B2GP-PLYP-D3(BJ)//ωB97X-D3(BJ) run on the gas-phase ion-pair formation e⁻ + ZrF2(NMe2)2 → ZrF2(NMe2)⁻ + NMe2⁺ (rearranged) + e⁻ (remark: not checked against measurements) finished: reaction threshold energy from thermochemistry at 0 K = 8.97 eV
r2SCAN+rVV10 run on shorted FeCAP made of (001)-oriented Pca21 Hf0.5Zr0.5O2 and (100)-oriented, oxygen-terminated IrO2 electrodes, 8 cation planes thick, ordered alloy, rutile IrO2 strained to fit the film, abrupt single-domain model, polarization counted from cubic fluorite, with 1/2 O removed and 1/2 F added for each outermost cation at its top interface, polarized toward the top interface (remark: not checked against measurements; an electrode reconstructed; the film became distorted at an interface) finished: out-of-plane polarization at the film center normalized to the bulk value = 63 %
r2SCAN ΔSCF on r2SCAN+rVV10 geometries run on HfO2(001) (monoclinic, clean surface), Cl atom (bonded to Ta; Cl-Ta 2.33 Å) of intact adsorbed TaCl5, adsorption density 0.95 nm⁻² (remark: not checked against measurements; the surface is metastable, as it has a lower form; at best metastable, as a reacted form is lower) finished: core-level Cl 2p3/2 binding-energy shift relative to Cl bonded to Ta in gaseous TaCl5, a mean over 5 such atoms = -1.08 eV, initial-state contribution to the Cl 2p3/2 core-level shift relative to Cl bonded to Ta in gaseous TaCl5, a mean over 5 such atoms = 0.14 eV, core-hole screening (final-state) term of the Cl 2p3/2 shift relative to Cl bonded to Ta in gaseous TaCl5, a 5-atom average = -1.22 eV
r2SCAN on r2SCAN+rVV10 geometries run on AlN(0001) with 75% NH2 and 25% NH3 on the top-layer Al sites, surface N atom (bonded to 2 H, and to C of the adsorbate; accepting an H bond from N, donating an H bond to N; 1.8 Å above the adsorbate-free surface's top heavy atom) beside reacted CO2 (turned into CH2NO2 (with NH2 from the slab, on Al)), adsorption density 1.00 nm⁻² (remark: the slab has an unscreened polarization field; other products may be lower) finished: ground-state Bader charge of N = -1.39 e, Bader atomic charge q(N) in the core-hole final state, hole charge counted = -1.29 e
HSE06 on r2SCAN geometries run on amorphous In-Zn mixed oxide with a molar In-to-Zn ratio of 1:2, O atom (bonded to 4 In at 2.09 to 2.31 Å), pristine, quenched model 6 (remark: such values missed their lab check; a learned potential made the glass) finished: nuclear quadrupole coupling constant C_Q of ¹⁷O = 2.23 MHz
r2SCAN meta-GGA run on Ga2O3 with an amorphous structure, O atom (bonded to 3 Ga; 2.59 Å from the defect) at an O vacancy holding one H (charge +1; as H on metal; the missing O was bonded to 3 Ga; nearest metals Ga at 1.8 Å, Ga at 2.2 Å, Ga at 2.3 Å, Ga at 3.1 Å and Ga at 3.6 Å) (remark: such values missed their lab check; a learned potential made the glass) finished: nuclear quadrupole coupling constant C_Q of ¹⁷O = 6.34 MHz, electric-field-gradient (EFG) asymmetry η = 0.64
HSE06 ΔSCF on r2SCAN geometries run on amorphous In-Ga mixed oxide with a molar In-to-Ga ratio of 2:1, In atom (with a share of the trapped electrons; neighbours O at 2.05, 2.09, 2.15 and 2.23 Å; nearest metal In at 2.91 Å; 2.16 Å from the defect) at an O vacancy with one H 2.6 Å away (charge -1; as H on metal; the missing O was bonded to 3 In and 1 Ga; the metals nearest to the vacant site are In at 1.7 Å, Ga at 2.2 Å, In at 2.2 Å, Ga at 2.5 Å and Ga at 3.5 Å) (remark: not checked against measurements; a learned potential made the glass; metals trap two of the electrons, and in HSE06 such forms are almost never as stable as charge +1; without the cell's charged background, about 0.2 eV higher per unit of positive charge) finished: In 3d core-level shift (CLS) from the mean In binding energy in the pristine film = -0.43 eV
HSE06 hybrid DFT run on zinc-blende GaAs (F-43m), N on As's site next to O on As's site, charge 0, spin 1/2, about Cs symmetry, nucleus: Ga with 4 As at 2.45 to 2.46 Å, 4.06 Å from the atom with the most spin, mean of 2 alike (remark: this charge is never the stable one; the isotropic part lacks core polarization) finished: ⁶⁹Ga A-tensor eigenvalue of least magnitude = 77.3 MHz, intermediate-magnitude principal value of the ⁶⁹Ga hyperfine tensor = 79.0 MHz, ⁶⁹Ga A-tensor eigenvalue of largest magnitude = 93.8 MHz
optB88-vdW on rev-vdW-DF2 geometries run on bare GaN(10-10), ordered monolayer of C6H6O (R-OH → RO* + H*, R = phenyl, H* on a surface anion), 2.43 molecules per nm², 2 per cell (remark: this kind of calculation missed its lab check; such changes were mostly too negative) finished: coating-induced vacuum level shift without band bending = -0.86 eV
rev-vdW-DF2 run on the reaction AlH(CH3)2* → Al(CH3)2* + H* on Al-terminated Al3Ti(110) precovered with 10.0 Cl per nm², 1.4 nm² cell (remark: this method missed its lab check on clean surfaces' barriers; the surface itself rearranges; the layer rearranges into a lower form than its reference; an adsorbed state may be short-lived; the layer has a lower arrangement that the search missed; the barrier may be far too high, as the path may not begin at the reactant's lowest pose; the saddle has no imaginary mode on a rigid slab; may include a further rebuilding of the surface) finished: reverse barrier height, E_b,rev, from products at infinite separation on the surface = 0.94 eV
HSE06-D3(BJ)//r2SCAN+rVV10 run on fivefold-coordinated site on ScF3(100), ligand transfer F* + BBr3 → Br* + BFBr2, which hands Br to a top Sc atom (originally bonded to 5 F), surface unit cell of 1.62 nm² (remark: not checked against measurements) finished: energy of the most strongly bound state found relative to the separated reactants = -2.27 eV, ΔE_rxn from the most strongly bound state found to the separated products = 1.59 eV
r2SCAN meta-GGA run on Rh2Si (Pnma), (001) surface, Co2Si-type structure, axes b < a < c, 22.1 Å slab, relaxed in the 1×1 cell, cut between atomic planes 0.80 Å apart, with Rh outermost on both sides (remark: r2SCAN probably overstates the clean faces' magnetism) finished: work function φ = 4.65 eV
DFT (PBEsol) run on Se segregated to the coincidence interface between Cu(111) and Ru(0001), area per solute 0.72 nm², surface cell ratio 13:12, relative rotation 16.1°, residual Ru strain -2.7% / -2.7% (remark: the same calculation in r2SCAN missed its lab check; an idealized interface, with no sites tried inside the Ru; the conductor would break within itself first) finished: change in Griffith work of interfacial separation per solute atom (Rice-Wang, negative if embrittling), solute on the copper fracture surface = -1.59 eV
a collision-limit estimate on CCSD(T)//PBE0-D3(BJ) with Lindemann falloff run on the gas-phase reaction RhCl3 → RhCl2 + Cl (remark: not checked against measurements; a ground state's spin is unsure; the program warned about an electronic state; the products need a change of spin) finished: log10 of the upper limit to the rate constant in s⁻¹ at 300 °C in 100 Pa of N2 = -5.9
optB88-vdW//rev-vdW-DF2 run on Si2Cl6 on Cl-precovered (3.8 nm⁻²) Ni-terminated δ-Ni2Si(100), b<a<c, 1.05 nm² surface supercell (remark: the same calculation in rev-vdW-DF2 missed its lab check on clean surfaces; the layer rearranges into a higher form than its reference, and a lower one may exist) finished: binding energy to the surface (negative if bound) = -1.42 eV, adsorption energy relative to that on the clean surface (positive = destabilized) = -0.23 eV
r2SCAN+rVV10 run on SiH2Cl2 on the rutile GeO2 (110) surface, bare, adsorbed as the whole molecule, 0.93 per square nanometre (remark: at best metastable, as a reacted form is lower in r2SCAN+rVV10) finished: surface preparation energy (distortion to the adsorption geometry) = 0.07 eV, adsorbate deformation energy = 0.03 eV, adsorbate-surface interaction energy relative to the deformed fragments = -0.95 eV, E_c^nl contribution to E_ads = -0.40 eV, change in vibrational zero-point energy (ZPE) due to adsorption = 0.03 eV, highest adsorbate harmonic frequency = 2344 cm⁻¹